WSi (space group P4/nmm), (001) surface, 11.2 Å film | PET-OMat-S (machine-learned potential) | surface energy: 3.7 J m-2
InNiGe (space group F-43m), neutral V<sub>In</sub>, 24-atom cell, from the pure elements | LDA (remark: doubtful: it includes the strain energy of another functional's geometry) | E<sub>form</sub>: 2.2 eV
WMo<sub>2</sub>Cr (space group P4/mmm) | PBEsol | min. optical phonon freq. at Γ (imag. as negative): 146.2 cm^-1
TaMoIr2 (space group P4/mmm) | HSE06 | N(E) within ~0.4 eV of E<sub>F</sub>: 0.581 states/eV per atom
SnSSe (space group P6<sub>3</sub>mc), Cl<sub>Se</sub>, 25% Cl | LAK | total spin moment m<sub>s</sub> of the cell: 0.906 Bohr magnetons | maximum site-projected spin moment: 0.317 Bohr magnetons
Sc<sub>2</sub>ZrAl<sub>5</sub> (space group I4/mmm), (100) surface, 6.1 Å film | mBEEF | E<sub>vac</sub> − E<sub>F</sub>: 4.0 eV
BaInAuGe<sub>2</sub> (space group I4mm) | rev-vdW-DF2 | N(E) within ~0.4 eV of E<sub>F</sub>: 0.364 states/eV per atom
GaAl<sub>6</sub>P<sub>4</sub>As<sub>3</sub> (space group R3m), neutral H<sub>i</sub>, 42-atom cell | r2SCAN (remark: doubtful) | total spin moment m<sub>s</sub> of the cell: 0.125 Bohr magnetons | maximum site-projected spin moment: 0.012 Bohr magnetons
RhSbSe<sub>4</sub>, P<sub>Se</sub> (next to 1 Rh and 2 Sb) in a sheet, 1 in 24 | HISS (remark: doubtful) | ionization energy: 6.4 eV
Fr<sub>2</sub>NaInF<sub>6</sub> (space group Fm-3m), (110) surface, 9.5 Å film | PBEsol | computed direct band gap: 4.859 eV
Sc<sub>2</sub>FeSiGe (space group C2/m) | HSE12s | N(E) within ~0.4 eV of E<sub>F</sub>: 0.372 states/eV per atom
In<sub>8</sub>PAs<sub>7</sub> (space group Pmm2), C<sub>As</sub> (site 5 of 5), 1 in 14 | r2SCAN | computed HOMO-LUMO gap: 0.000 eV
Mg<sub>5</sub>Sn<sub>2</sub> (space group Ibam) | r2SCAN+rVV10 (remark: doubtful: it includes the strain energy of another functional's geometry) | formation enthalpy: -0.1 eV/atom
CrRh<sub>3</sub>, (100)-oriented film, about 8 Å thick, with V for the outermost Cr | PBEsol | E<sub>vac</sub> − E<sub>F</sub>: 4.9 eV
Ba<sub>4</sub>Ge<sub>2</sub>O (space group P2<sub>1</sub>/m), Al<sub>Ge</sub> (site 1 of 2), 1 in 8 | r2SCAN | N(E) within ~0.4 eV of E<sub>F</sub>: 0.384 states/eV per atom
AlNbCN (space group P3m1), neutral Al<sub>C</sub>, 36-atom cell, from the pure elements | r2SCAN+SOC | E<sub>form</sub>: 4.2 eV
Ca<sub>3</sub>Mg<sub>3</sub>In<sub>2</sub> (space group P-62m), (10-10) surface, 13.9 Å film | r2SCAN | surface energy: 0.9 J m-2
BaRh<sub>2</sub>Ge<sub>2</sub> (space group I4/mmm), (101) surface, 7.9 Å film | HISS | N(E) within ~0.2 eV of E<sub>F</sub>: 0.455 states/eV per atom
Sn<sub>3</sub>PtS<sub>8</sub> (space group R-3m), free-standing 2D crystal, 2 layers | HSE06+D3 | cleavage energy: 0.2 J m-2
SrCaMnBiO<sub>6</sub> (space group Cm) | r2SCAN | average distance between Ca and its 5 nearest neighbours: 2.432 angstrom | average distance between Sr and its 5 nearest neighbours: 2.559 angstrom
MgZn<sub>2</sub>Te<sub>3</sub> (space group P2<sub>1</sub>), Al<sub>Zn</sub> (site 1 of 2), 1 in 8 | LDA (remark: doubtful: it includes the strain energy of another functional's geometry) | substitution energy: 0.9 eV
Cs3KH4S2Se2 (space group P1) | PBEsol | formation enthalpy: -0.7 eV/atom
Ba2Nb5O9 (space group P4/mmm), C substituting for O (site 1 of 4), 1 in 18 | PBEsol+DMFT | largest lasting magnetic moment of any d shell in the paramagnetic regime: 0.188 Bohr magnetons | largest instantaneous d-electron local moment: 1.598 Bohr magnetons
Zn<sub>4</sub>SiGe<sub>3</sub>O<sub>12</sub> (space group Cm) | PBEsol (remark: doubtful) | hole eff. mass (directional harmonic avg.): 1.961 m₀
TaMn<sub>3</sub> (space group P3m1), neutral V<sub>Mn</sub> (site 2 of 5), 36-atom cell | r2SCAN (remark: not the ground state; doubtful) | maximum site-projected spin moment: 3.642 Bohr magnetons
Y<sub>6</sub>RuGa<sub>2</sub> (space group P-62m), (10-10) surface, 20.0 Å film | r2SCAN | surface energy: 1.1 J m-2
Co<sub>2</sub>PdAl<sub>3</sub> (space group P4/mmm) | PBEsol+DMFT | largest lasting magnetic moment of any d shell in the paramagnetic regime: 0.123 Bohr magnetons | largest instantaneous d-electron local moment: 1.322 Bohr magnetons | mass enhancement m*/m: 1.226
B<sub>6</sub>P<sub>5</sub>As (space group Cm), S<sub>P</sub> (site 2 of 5), 1 in 10 | r2SCAN+rVV10 (remark: doubtful: it includes the strain energy of another functional's geometry) | substitution energy: 1.8 eV
CuGa<sub>2</sub>AsTe<sub>2</sub>, (100)-oriented film, about 10 Å thick (on the ordered crystal's own axes) | HSE06 | ionization energy: 4.4 eV
Au<sub>4</sub>Cu (space group I4/mmm), (001) surface, 9.7 Å film | r2SCAN | N(E) within ~0.2 eV of E<sub>F</sub>: 0.264 states/eV per atom
Ta<sub>3</sub>WMo<sub>8</sub> (space group P1) | PBEsol | N(E) within ~0.4 eV of E<sub>F</sub>: 0.499 states/eV per atom
Sr<sub>3</sub>Mg<sub>2</sub>Au<sub>3</sub>Sn (space group Amm2), (010) surface, 13.5 Å film | r2SCAN+D3(BJ)+SOC (remark: doubtful: it includes the strain energy of another functional's geometry) | surface energy: 1.0 J m-2